First-principles data

crystal  case  functional  remark  result
freestanding Hf0.5Zr0.5O2 membrane with (100) faces and 8 cation layers, derived from the tetragonal P42/nmc polymorph  indices based on a 3.6 × 3.6 × 5.2 Å unit cell, layered Hf/Zr ordering, 2 adsorbed H2O per face, 37 Å² surface cell  r²SCAN+rVV10  not checked against measurements  E_rel w.r.t. monoclinic P21/c bulk and H2O(g) at 0 K 172.6 meV per cation; bulk energy of the parent phase with respect to monoclinic P21/c bulk 94.5 meV per cation
free-standing (001) slab of monoclinic (P21/c) ZrO2 with 6 cation layers  each surface carrying 4 added H2O per 27 Å²  r²SCAN+rVV10  not checked against measurements  E_rel w.r.t. monoclinic P21/c bulk and H2O(g) at 0 K -290.2 meV per cation